Simulation summary

KBrI6 (R-3m) / GGA-PBEsol / bulk modulus K: 10 GPa
Ca2TiSe4 (Cmmm) / GGA-PBEsol / bulk modulus K: 41 GPa
SrBa2YTe4 (P2/m), keeping the SrCa2YTe4 lattice / GGA-PBEsol / bulk modulus K: 73 GPa
cadmium indium oxide (P-42m) / MACE-MPA-0 (machine-learned potential) / bulk modulus K: 58 GPa
MgZn3STe3 (Amm2) / PET-OMat-S (machine-learned potential) / bulk modulus K: 42 GPa
Au2InSn4 (R-3m) / GGA-PBEsol / bulk modulus K: 67 GPa
MgPtSn (F-43m) / rVV10 / bulk modulus K: 85 GPa
caesium hexafluorohafnate (Fm-3m) / SevenNet-0 (machine-learned potential) / bulk modulus K: 13 GPa